Computed values

With r2SCAN, we obtain for Cs6W2MoO12 (Fddd, #70) a mean atomic volume of 25.1 A^3/atom.

Calculations on Mg3B5C (P-62m, #189) with r2SCAN yield a calculated density of 2.80 g/cc, an energy above the convex hull of competing phases of 4 meV/atom, a cohesive energy of 5.04 eV per atom and a D(E_F) of 0.10 per eV per atom.